Calculated properties

Crystal & Symmetry & System & Functional & ΔE vs. the undeformed cell [meV atom⁻¹] & Mean in-plane normal stress in the tension-positive convention [GPa] \\
\hline
Cs$_{2}$SrCdCl$_{6}$ & Fm$\bar{3}$m, No. 225 & +1.6% biaxial strain parallel to (110), zero out-of-plane strain & PET-OMAD-S (machine-learned potential) & 2.981 & 0.913 \\